1. a free-standing (100) film of 8 cation layers cut from rock salt (Fm-3m) MgO, 2×2 cell, with 1 × (O replaced by 2 F) on each face per 35 Å² cell: r2SCAN+rVV10 (remark: not checked against measurements) ⟨M–F⟩ bond length of 2-coordinated surface F atoms 2.02 Å, mean Bader charge of 2-coordinate fluorine at the surface -0.88 e, ⟨M–F⟩ bond length of 5-coordinated surface F atoms 2.14 Å, mean Bader charge of 5-coordinate fluorine at the surface -0.92 e, ⟨M–O⟩ bond length of 5-coordinated surface O atoms 2.09 Å, mean Bader charge of 5-coordinate oxygen at the surface -1.66 e
2. O vacancy near the interface of HfO2/SiO2 on the Si(001) substrate, within the amorphous SiO2 layer adjoining the upper (001) silicon surface, at a distance of 2.2 Å from interface 1, 2 Si in the site's first shell: DFT-r2SCAN (remark: one site in one model; one charge is only metastable; not converged with the cell's size; the same calculation in HSE06 missed its lab check) defect level (+2/+1) above EV of silicon -1.20 eV, defect level (+2/0) above EV of silicon -1.15 eV, defect level (+1/0) above EV of silicon -1.10 eV